First-principles data

formula, symmetry, case, theory, defect formation energy [eV]
Y3Zn2Al3, #63, "neutral Al-on-Y antisite defect (Al_Y) (next to 5 Al, 6 Y and 4 Zn), 48-atom simulation cell, with respect to the elemental phases", PET-OMat-S (machine-learned potential), 1.15